formula; space group; system; method; remark; result
Hf₂V₃Mo₂; C2/m, #12; -; HSE06; doubtful: this method may have relaxed the cell to another structure than the given one; N(E) within ~0.4 eV of EF 0.662 states/eV per atom
LaIr2GeP; Cmme; -; HSE06; -; N(E) within ~0.4 eV of EF 0.357 states/eV per atom
MgScZr2C; P4/mmm; In substituting for Mg, 1 in 8; r2SCAN+rVV10; -; N(E) within ~0.4 eV of EF 0.521 states/eV per atom
LaPt₃Al₂; Cmcm, #63; neutral La vacancy (V_La), periodic cell with 24 atoms; optB88-vdW; -; N(E) within ~0.4 eV of EF 0.388 states/eV per atom
Ta₂CN; P6̄m2, #187; Si on the C site (Si_C), 1 in every 8 substituted; r2SCAN; -; N(E) within ~0.4 eV of EF 0.529 states/eV per atom
Nb4VC2N3; P3m1; -; HSE06; -; N(E) within ~0.4 eV of EF 0.386 states/eV per atom
Pt₂Si; P31m, #157; Nb on the Pt site (Nb_Pt) (4-fold site), 1 in every 18 substituted; BLYP; -; N(E) within ~0.4 eV of EF 0.326 states/eV per atom
Y₃Rh₃In₂; P6₃/mcm, #193; -; HSE06; -; N(E) within ~0.4 eV of EF 0.507 states/eV per atom
Ta₂MoPd; P4/mmm, #123; W on the Ta site (W_Ta), 1 in every 16 substituted; HSE06; -; N(E) within ~0.4 eV of EF 0.624 states/eV per atom
Nb₆Mo₅Co; C2/m, #12; neutral Mo vacancy (V_Mo) (site 2 of 3), periodic cell with 24 atoms; r2SCAN+rVV10; -; N(E) within ~0.4 eV of EF 0.718 states/eV per atom
Sc₃Se; Pnma, #62; In on the Sc site (In_Sc) (14-fold site), 1 in every 24 substituted; rMS-RPBEl; -; N(E) within ~0.4 eV of EF 0.903 states/eV per atom
Nb₂PdSi₂; P4/mbm, #127; Hf on the Nb site (Hf_Nb), 1 in every 12 substituted; rev-vdW-DF2; -; N(E) within ~0.4 eV of EF 0.544 states/eV per atom
TaWS₃Se; -; freestanding sheet; vdW-DF3-opt1; -; N(E) within ~0.4 eV of EF 0.416 states/eV per atom
rock-salt ScP; Fm3̄m, #225; -; PBEsol; -; N(E) within ~0.4 eV of EF 0.142 states/eV per atom
CoCuAl; P2₁/m, #11; neutral Co vacancy (V_Co), periodic cell with 24 atoms; r2SCAN; -; "N(E) within ~0.4 eV of EF 0.454 states/eV per atom; spin polarization P close to the Fermi level -43.08 %; net spin magnetisation per cell 11.58 Bohr magnetons; largest local magnetic moment (spin contribution) 1.831 Bohr magnetons"
Hf₂Nb₂CN₂; C2, #5; P on the C site (P_C), 1 in every 5 substituted; HSE06; -; N(E) within ~0.4 eV of EF 0.320 states/eV per atom
Ni₃Pd₅Se₈; C2/m, #12; -; PBEsol; -; "N(E) within ~0.4 eV of EF 0.614 states/eV per atom; PdSe–NiSe mixing energy (P63/mmc endmembers as reference) 22.95 meV atom⁻¹"
Ta₄Nb₂C₃; P3m1, #156; -; revTPSS; -; N(E) within ~0.4 eV of EF 0.328 states/eV per atom
InGa₂AlAs₄; C2/m, #12; neutral In vacancy (V_In), periodic cell with 32 atoms; HSE06; -; N(E) within ~0.4 eV of EF 0.332 states/eV per atom
Mo3ReS6Te2; Pmm2; -; rVV10; -; "N(E) within ~0.4 eV of EF 0.304 states/eV per atom; Hill-averaged shear modulus GH 29.66 GPa; Hill Young's modulus EH 73.81 GPa; Poisson's ratio (Voigt–Reuss–Hill average) 0.244"
Zn₂In₃; P6₃/mmc, #194; -; HISS; -; N(E) within ~0.4 eV of EF 0.316 states/eV per atom
cubic ZrN; -; -; r2SCAN; -; N(E) within ~0.4 eV of EF 0.322 states/eV per atom
Ag₅Al₇; P2/m, #10; neutral Ag antisite on the Al site (Ag_Al) (next to 2 Ag and 10 Al), periodic cell with 24 atoms; r2SCAN-L; -; N(E) within ~0.4 eV of EF 0.331 states/eV per atom
In₅Se₈; I4̄m2, #119; Pb on the In site (Pb_In) (6-fold site), 1 in every 10 substituted; SCAN+rVV10; doubtful: the average over energy may be far from the value at the Fermi level itself, and can even change the other way; N(E) within ~0.4 eV of EF 0.625 states/eV per atom
YZnGa₂; P4/mmm, #123; neutral Zn antisite on the Y site (Zn_Y), periodic cell with 32 atoms; v2-sregTM; -; N(E) within ~0.4 eV of EF 0.393 states/eV per atom
Mo₃ReSe₈; Imm2, #44; P on the Se site (P_Se) (site 4 of 4), 1 in every 16 substituted; GFN1-xTB (tight binding); doubtful: it relaxed to a cell whose proportions differ from the given one's by over 8%; N(E) within ~0.4 eV of EF 0.238 states/eV per atom
PtPd₁₂In₃; P4/mmm, #123; Hg on the In site (Hg_In) (site 1 of 2), 1 in every 6 substituted; PBEsol; -; N(E) within ~0.4 eV of EF 0.968 states/eV per atom
Ta₄CN; C2/m, #12; neutral Ta vacancy (V_Ta) (next to 2 C and 1 N), periodic cell with 36 atoms; HSE06; -; N(E) within ~0.4 eV of EF 0.281 states/eV per atom
MgHf₁₂In₃; P4/mmm, #123; Zr on the Hf site (Zr_Hf) (site 4 of 5), Zr doping level: 8.33%; rev-vdW-DF2; -; N(E) within ~0.4 eV of EF 0.869 states/eV per atom
Zr₃Ti₄NiSi₈; Pm, #6; neutral Si vacancy (V_Si) (site 4 of 8), periodic cell with 32 atoms; HSE06; -; N(E) within ~0.4 eV of EF 0.427 states/eV per atom
Ru₂Al₃; I4/mmm, #139; -; SCAN; -; N(E) within ~0.4 eV of EF 0.286 states/eV per atom
La4SnSb2; I-42d; neutral Sn-on-Sb antisite, 28-atom cell; optB88-vdW; -; N(E) within ~0.4 eV of EF 0.820 states/eV per atom